First-principles data

WMo₃S₈ (tungsten molybdenum sulfide) in Pmm2
functional: r2SCAN+D3(BJ)
mass per unit volume: 5.624 g/cm³
mean distance to the closest neighbouring atom: 2.400 Å
unit-cell parameter a: 3.169 Å
lattice constant b: 12.36 Å
unit cell dimension c: 5.489 Å
average distance from the W site to its 6 nearest neighbors: 2.401 Å